{"compound": "Ca₃N₂", "space_group": "P3̄m1", "system": "under biaxial strain of +2.4% in the (101̄0) plane, other dimensions fixed", "experiment": "unstrained Ca3N2 (α, anti-bixbyite, Ia-3): band gap = 1.55 eV", "method": "evGW@r2SCAN", "computed min. direct gap [eV]": 2.945}
{"compound": "Rb₂AuCuSe₂", "space_group": "C2/m", "system": "-1% uniaxial strain parallel to [001]", "method": "HSE06 hybrid DFT", "computed min. direct gap [eV]": 2.355}